DFT results

w-CoO(0001) with a bridging OH density of 5.7 × 10¹⁴ cm⁻² (Co native oxide model), reaction OH* + H2 → H* + H2O, 1.40 nm² periodic slab model | r2SCAN+rVV10 | length of the new Co-H bond in the product: 1.58 Å